Simulation summary

We ran DFT (PBEsol) on As4Ga2MgSn (space group #121) and found that its elastic tensor component C33 is 89.98 GPa, its elastic tensor component C44 is 37.41 GPa, its ν_H is 0.288, its polycrystalline longitudinal sound velocity is 4.500 km/s, its transverse sound velocity v_t of the polycrystalline aggregate is 2.455 km/s and its elastic-constant Debye temperature T_D is 278.8 K.
When Fe2GeSn (space group #123) is calculated with DFT-LDA, the elastic tensor component C33 is 322.4 GPa, the elastic tensor component C44 is 39.31 GPa, the ν_H is 0.365, the polycrystalline longitudinal sound velocity is 5.287 km/s, the transverse sound velocity v_t of the polycrystalline aggregate is 2.440 km/s and the elastic-constant Debye temperature T_D is 349.3 K.
We ran DFT (PBEsol) on Ti3Nb3C4Si2 (space group P3m1) and found that its elastic tensor component C33 is 346.4 GPa, its elastic tensor component C44 is 178.2 GPa, its ν_H is 0.235, its polycrystalline longitudinal sound velocity is 8.238 km/s, its transverse sound velocity v_t of the polycrystalline aggregate is 4.846 km/s and its elastic-constant Debye temperature T_D is 693.0 K.
When YTaO4 (yttrium tantalate) (space group #141) is calculated with DFT (PBEsol), the elastic tensor component C33 is 264.4 GPa, the elastic tensor component C44 is 29.36 GPa, the ν_H is 0.359, the polycrystalline longitudinal sound velocity is 5.508 km/s, the transverse sound velocity v_t of the polycrystalline aggregate is 2.581 km/s and the elastic-constant Debye temperature T_D is 355.1 K.
We ran DFT (PBEsol) on Mo3Co3Al2 (space group R32) and found that its elastic tensor component C33 is 336.6 GPa, its elastic tensor component C44 is 68.64 GPa, its ν_H is 0.372, its polycrystalline longitudinal sound velocity is 6.025 km/s, its transverse sound velocity v_t of the polycrystalline aggregate is 2.720 km/s and its elastic-constant Debye temperature T_D is 387.5 K.
When ZrMoS4 (space group R3m) is calculated with rVV10, the elastic tensor component C33 is 51.00 GPa, the elastic tensor component C44 is 9.84 GPa and the ν_H is 0.294.
We ran hybrid DFT (HSE06) on GeRhTi (space group #194) and found that its elastic tensor component C33 is 276.0 GPa, its elastic tensor component C44 is 40.06 GPa, its ν_H is 0.349, its polycrystalline longitudinal sound velocity is 5.758 km/s, its transverse sound velocity v_t of the polycrystalline aggregate is 2.771 km/s and its elastic-constant Debye temperature T_D is 381.2 K.
We ran rVV10 on HfMoS3Te (space group #156) and found that its elastic tensor component C33 is 48.52 GPa, its elastic tensor component C44 is 9.54 GPa and its ν_H is 0.252.
We ran DFT (PBEsol) on Ta2Zr2CN (space group P3m1) and found that its elastic tensor component C33 is 365.7 GPa, its elastic tensor component C44 is 41.87 GPa, its polarization-averaged intraband plasma energy is 2.846 eV, its intraband plasma energy for polarisation parallel to the basal plane is 2.998 eV, its bare c-axis plasma frequency ω_p,c is 2.516 eV and its orientationally averaged ρλ figure of merit is 17.12 10⁻¹⁶ Ω m².
We ran DFT (PBEsol) on Al5V (space group #182) and found that its elastic tensor component C33 is 213.4 GPa, its elastic tensor component C44 is 80.81 GPa, its ν_H is 0.236, its polycrystalline longitudinal sound velocity is 7.725 km/s, its transverse sound velocity v_t of the polycrystalline aggregate is 4.539 km/s and its elastic-constant Debye temperature T_D is 606.8 K.
When Ga2Hf6Ni (space group #189) is calculated with hybrid DFT (HSE06), the elastic tensor component C33 is 222.5 GPa, the elastic tensor component C44 is 93.29 GPa, the ν_H is 0.243, the polycrystalline longitudinal sound velocity is 4.416 km/s, the transverse sound velocity v_t of the polycrystalline aggregate is 2.572 km/s and the elastic-constant Debye temperature T_D is 316.0 K.
When CdZn6Te7 (space group R3m) is calculated with DFT (r2SCAN), the elastic tensor component C33 is 91.49 GPa, the elastic tensor component C44 is 19.73 GPa, the ν_H is 0.294, the polycrystalline longitudinal sound velocity is 3.732 km/s, the transverse sound velocity v_t of the polycrystalline aggregate is 2.014 km/s and the elastic-constant Debye temperature T_D is 216.7 K.